{"formula": "9R-barium metasilicate", "case": "temperature: 300, mass of: Si, mass: 72.6", "xc": "Boltzmann equation in r2SCAN, with Si's mass set to 72.6", "share of the lattice thermal conductivity that is tunnelling between modes at 300 K by the Boltzmann equation in r2SCAN, with one element's mass changed [%]": 14.58, "share of the heat-carrying phonons' scattering that is by four-phonon collisions at 300 K by the Boltzmann equation in r2SCAN, with one element's mass changed [%]": 6.8, "free path beyond which half of the heat is carried at 300 K by the Boltzmann equation in r2SCAN, with one element's mass changed [nm]": 19.6, "lattice thermal conductivity along a at 300 K by the Boltzmann equation in r2SCAN, with one element's mass changed [W/(m K)]": 2.95, "lattice thermal conductivity along b at 300 K by the Boltzmann equation in r2SCAN, with one element's mass changed [W/(m K)]": 2.95, "lattice thermal conductivity along c at 300 K by the Boltzmann equation in r2SCAN, with one element's mass changed [W/(m K)]": 4.00}
{"formula": "Mg₂SnGeP₄", "sg": "I4̄", "case": "temperature: 300, mass of: Mg, mass: 112.4", "xc": "Boltzmann equation in r2SCAN, with Mg's mass set to 112.4", "share of the lattice thermal conductivity that is tunnelling between modes at 300 K by the Boltzmann equation in r2SCAN, with one element's mass changed [%]": 0.30, "share of the heat-carrying phonons' scattering that is by four-phonon collisions at 300 K by the Boltzmann equation in r2SCAN, with one element's mass changed [%]": 9.8, "free path beyond which half of the heat is carried at 300 K by the Boltzmann equation in r2SCAN, with one element's mass changed [nm]": 376.4, "lattice thermal conductivity along a at 300 K by the Boltzmann equation in r2SCAN, with one element's mass changed [W/(m K)]": 18.87, "lattice thermal conductivity along b at 300 K by the Boltzmann equation in r2SCAN, with one element's mass changed [W/(m K)]": 18.87, "lattice thermal conductivity along c at 300 K by the Boltzmann equation in r2SCAN, with one element's mass changed [W/(m K)]": 18.92}
{"formula": "HfSiO4", "sg": "I41/amd", "case": "temperature: 300, mass of: Hf, mass: 91.2", "xc": "Boltzmann equation in r2SCAN, with Hf's mass set to 91.2", "share of the lattice thermal conductivity that is tunnelling between modes at 300 K by the Boltzmann equation in r2SCAN, with one element's mass changed [%]": 1.67, "share of the heat-carrying phonons' scattering that is by four-phonon collisions at 300 K by the Boltzmann equation in r2SCAN, with one element's mass changed [%]": 3.4, "free path beyond which half of the heat is carried at 300 K by the Boltzmann equation in r2SCAN, with one element's mass changed [nm]": 59.4, "lattice thermal conductivity along a at 300 K by the Boltzmann equation in r2SCAN, with one element's mass changed [W/(m K)]": 21.92, "lattice thermal conductivity along b at 300 K by the Boltzmann equation in r2SCAN, with one element's mass changed [W/(m K)]": 21.92, "lattice thermal conductivity along c at 300 K by the Boltzmann equation in r2SCAN, with one element's mass changed [W/(m K)]": 25.45}
{"formula": "stannite-type AZTS", "case": "temperature: 300, grain: 20, mass of: Ag, mass: 63.5", "xc": "Boltzmann equation in r2SCAN, with Ag's mass set to 63.5", "share of the lattice thermal conductivity that is tunnelling between modes at 300 K by the Boltzmann equation in r2SCAN, with one element's mass changed [%]": 10.69, "share of the heat-carrying phonons' scattering that is by four-phonon collisions at 300 K by the Boltzmann equation in r2SCAN, with one element's mass changed [%]": 34.3, "free path beyond which half of the heat is carried at 300 K by the Boltzmann equation in r2SCAN, with one element's mass changed [nm]": 14.4, "lattice thermal conductivity along a at 300 K by the Boltzmann equation in r2SCAN, with one element's mass changed [W/(m K)]": 1.70, "lattice thermal conductivity along b at 300 K by the Boltzmann equation in r2SCAN, with one element's mass changed [W/(m K)]": 1.70, "lattice thermal conductivity along c at 300 K by the Boltzmann equation in r2SCAN, with one element's mass changed [W/(m K)]": 1.15}